ωB97M-V/C-PCM//B3LYP-D4 run on the aqueous cleavage of the Si-C bond of SiF3-C≡CH (a cluster model of a low-k film, as made or after a plasma) by acid hydrolysis with H3O⁺, 3 further explicit waters, etchant at 1 mol/L, associative path (remark: this method missed its lab check; probably too high, as the hydronium must stay beside the bond) finished: Gibbs energy of the reactant complex relative to the separated reactants (25 °C) = 43.3 kJ/mol, Gibbs energy of the first transition state relative to the separated reactants (Si-O forms and 2 H transfers, 25 °C) = 118.7 kJ/mol, Gibbs energy of the intermediate relative to the separated reactants (adduct, 25 °C) = 78.4 kJ/mol, Gibbs energy of the second transition state relative to the separated reactants (Si-C breaks and H transfer, 25 °C) = 142.7 kJ/mol, Gibbs energy of the product complex relative to the separated reactants (25 °C) = -9.6 kJ/mol
LC-ωPBE-D3(BJ)/SMD//B3LYP-D4 run on F⁻ attack on a TaO(OH)2-OTaO(OH)2 cluster representing Ta2O5 with Ta–O bond rupture in aqueous medium, 2 further explicit waters, etchant at 1 mol/L, a path on which the metal first binds the new group (remark: this method missed its lab check; includes the metal's uptake of water; the metal may hold too few waters; forms with a further bridge, which can be much lower, were left out) finished: Gibbs energy of the reactant complex relative to the separated reactants (25 °C) = -51.1 kJ/mol, Gibbs energy of the first transition state relative to the separated reactants (Ta-F forms, 25 °C) = -34.0 kJ/mol, Gibbs energy of the intermediate relative to the separated reactants (with the bond whole and a new group other than water on the metal, 25 °C) = -88.8 kJ/mol, Gibbs energy of the product complex relative to the separated reactants (25 °C) = -48.1 kJ/mol
ωB97M-V/SMD//B3LYP-D4 run on HF2⁻-mediated Ga–N bond scission in the GaN model cluster Ga(OH)F(H2O)-NHGa(OH)2(H2O) in water, 3 further explicit waters, etchant at 1 mol/L, a path on which the metal first binds the new group (remark: this method missed its lab check; includes the metal's uptake of water; the metal may hold too few waters; forms with a further bridge, which can be much lower, were left out) finished: Gibbs energy of the reactant complex relative to the separated reactants (25 °C) = 6.0 kJ/mol, Gibbs energy of the first transition state relative to the separated reactants (Ga-F forms, 25 °C) = 11.9 kJ/mol, Gibbs energy of the first intermediate relative to the separated reactants (with the bond whole and a new group other than water on the metal, 25 °C) = -30.6 kJ/mol, Gibbs energy of the second transition state relative to the separated reactants (Ga-F forms, 25 °C) = -5.4 kJ/mol, Gibbs energy of the second intermediate relative to the separated reactants (with the bond whole and a new group other than water on the metal, 25 °C) = -38.8 kJ/mol, Gibbs energy of the third transition state relative to the separated reactants (Ga-N breaks and H transfer, 25 °C) = 28.6 kJ/mol
ωB97M-V/SMD//B3LYP-D4 run on Si-H bond oxidation by H2SO5 in aqueous solution (Si cluster model Si(SiH3)F2-H), 3 further explicit waters, etchant at 1 mol/L, its parts already together, multistep oxidation (remark: this method missed its lab check) finished: Gibbs energy of the reactant complex relative to the separated reactants (25 °C) = 19.5 kJ/mol, Gibbs energy of the intermediate relative to the separated reactants (adduct, 25 °C) = 57.7 kJ/mol, Gibbs energy of the second transition state relative to the separated reactants (H-O forms, Si-H breaks, O-O breaks and H transfer, 25 °C) = 97.1 kJ/mol, Gibbs energy of the product complex relative to the separated reactants (25 °C) = -443.3 kJ/mol
LC-ωPBE-D3(BJ)/SMD//B3LYP-D4 run on H3PO4-aided breaking of the Si-H bond of SiF3-H by H2O under aqueous conditions, 3 further explicit waters, etchant at 1 mol/L, associative path (remark: this method missed its lab check) finished: Gibbs energy of the reactant complex relative to the separated reactants (25 °C) = 32.3 kJ/mol, Gibbs energy of the first transition state relative to the separated reactants (Si-O forms and H transfer, 25 °C) = 58.5 kJ/mol, Gibbs energy of the intermediate relative to the separated reactants (adduct, 25 °C) = 6.9 kJ/mol, Gibbs energy of the second transition state relative to the separated reactants (Si-H breaks and H transfer, 25 °C) = 68.5 kJ/mol, Gibbs energy of the product complex relative to the separated reactants (25 °C) = -61.7 kJ/mol
LC-ωPBE-D3(BJ)/SMD//B3LYP-D4 run on reaction in water in which H2O2, acting with NH3, oxidizes the Si–Ge bond of SiH2(OH)-GeH3 (a molecular model of SiGe), 3 further explicit waters, etchant at 1 mol/L, its parts already together, multistep oxidation (remark: this method missed its lab check) finished: Gibbs energy of the reactant complex relative to the separated reactants (25 °C) = 18.5 kJ/mol, Gibbs energy of the first transition state relative to the separated reactants (Si-O forms and H transfer, 25 °C) = 34.8 kJ/mol, Gibbs energy of the intermediate relative to the separated reactants (adduct, 25 °C) = 23.2 kJ/mol, Gibbs energy of the second transition state relative to the separated reactants (Ge-O forms, Si-Ge breaks, O-O breaks and H transfer, 25 °C) = 65.4 kJ/mol, Gibbs energy of the product complex relative to the separated reactants (25 °C) = -433.6 kJ/mol
PBE0-D3(BJ)/SMD//B3LYP-D4 run on aqueous cleavage of the Ti-N bond of Ti(OOH)(OH)2-NHTi(OH)3 (a cluster model of titanium nitride in peroxide) by acid hydrolysis with H3O⁺, 3 further explicit waters, etchant at 1 mol/L, hydrolysis (remark: this method missed its lab check; includes the metal's uptake of water; the metal may hold too few waters; forms with a further bridge, which can be much lower, were left out) finished: Gibbs energy of the reactant complex relative to the separated reactants (25 °C) = -15.0 kJ/mol, Gibbs energy of the transition state relative to the separated reactants (Ti-N breaks, 25 °C) = 6.7 kJ/mol, Gibbs energy of the product complex relative to the separated reactants (25 °C) = -89.4 kJ/mol
PBE0-D3(BJ)/SMD//B3LYP-D4 run on OH⁻-mediated Si–N bond breaking in the SiF3-NHSiF3 cluster model of silicon nitride in water, 3 further explicit waters, etchant at 1 mol/L, associative path (remark: this method missed its lab check) finished: Gibbs energy of the reactant complex relative to the separated reactants (25 °C) = -34.5 kJ/mol, Gibbs energy of the first transition state relative to the separated reactants (Si-O forms and 2 H transfers, 25 °C) = 0.6 kJ/mol, Gibbs energy of the first intermediate relative to the separated reactants (adduct, 25 °C) = -94.0 kJ/mol, Gibbs energy of the second intermediate relative to the separated reactants (adduct, 25 °C) = -51.8 kJ/mol, Gibbs energy of the third transition state relative to the separated reactants (Si-N breaks and 2 H transfers, 25 °C) = -13.5 kJ/mol, Gibbs energy of the product complex relative to the separated reactants (25 °C) = -102.1 kJ/mol
r2SCAN-D4/SMD//B3LYP-D4 run on F⁻ attack on the Si-N bond of Si(NH2)2-NH in the Si(NH2)2NH(SiH2NH)3 ring, a silicon nitride cluster model, in water, 3 further explicit waters, etchant at 1 mol/L, associative path (remark: this method missed its lab check) finished: Gibbs energy of the reactant complex relative to the separated reactants (25 °C) = 18.9 kJ/mol, Gibbs energy of the first transition state relative to the separated reactants (Si-F forms, 25 °C) = 66.1 kJ/mol, Gibbs energy of the first intermediate relative to the separated reactants (adduct, 25 °C) = 28.4 kJ/mol, Gibbs energy of the second transition state relative to the separated reactants (H transfer, 25 °C) = 73.0 kJ/mol, Gibbs energy of the second intermediate relative to the separated reactants (adduct, 25 °C) = 72.7 kJ/mol, Gibbs energy of the third intermediate relative to the separated reactants (adduct, 25 °C) = 73.0 kJ/mol
r2SCAN-D4/SMD//B3LYP-D4 run on reaction of aqueous HF with SiH(SiH3)(OH)-H (a cluster model of silicon) that breaks the Si-H bond, 3 further explicit waters, etchant at 1 mol/L, associative path (remark: this method missed its lab check) finished: Gibbs energy of the reactant complex relative to the separated reactants (25 °C) = 16.3 kJ/mol, Gibbs energy of the intermediate relative to the separated reactants (adduct, 25 °C) = 47.6 kJ/mol, Gibbs energy of the second transition state relative to the separated reactants (Si-H breaks and H transfer, 25 °C) = 44.8 kJ/mol, Gibbs energy of the product complex relative to the separated reactants (25 °C) = -74.3 kJ/mol
ωB97M-V/C-PCM//B3LYP-D4 run on the aqueous cleavage of the Si-N bond of SiF3-NHSiH3 (a cluster model of silicon nitride) by water, no further explicit waters, etchant at 1 mol/L, associative path (remark: this method missed its lab check) finished: Gibbs energy of the reactant complex relative to the separated reactants (25 °C) = 12.9 kJ/mol, Gibbs energy of the first transition state relative to the separated reactants (Si-O forms and H transfer, 25 °C) = 103.8 kJ/mol, Gibbs energy of the intermediate relative to the separated reactants (adduct, 25 °C) = -24.9 kJ/mol, Gibbs energy of the second transition state relative to the separated reactants (Si-N breaks, 25 °C) = -9.1 kJ/mol, Gibbs energy of the product complex relative to the separated reactants (25 °C) = -13.7 kJ/mol
DLPNO-CCSD(T)/CBS//B3LYP-D4 plus ωB97M-V/SMD solvation run on OH⁻-mediated Si–N bond scission in the SiCN model cluster SiF3-N(CH3)2 in water, 3 further explicit waters, etchant at 1 mol/L, associative path (remark: this method missed its lab check) finished: Gibbs energy of the reactant complex relative to the separated reactants (25 °C) = 37.3 kJ/mol, Gibbs energy of the first transition state relative to the separated reactants (Si-O forms and H transfer, 25 °C) = 49.3 kJ/mol, Gibbs energy of the first intermediate relative to the separated reactants (adduct, 25 °C) = -50.6 kJ/mol, Gibbs energy of the second transition state relative to the separated reactants (H transfer, 25 °C) = -34.5 kJ/mol, Gibbs energy of the second intermediate relative to the separated reactants (adduct, 25 °C) = -53.5 kJ/mol, Gibbs energy of the third transition state relative to the separated reactants (2 H transfers, 25 °C) = -46.7 kJ/mol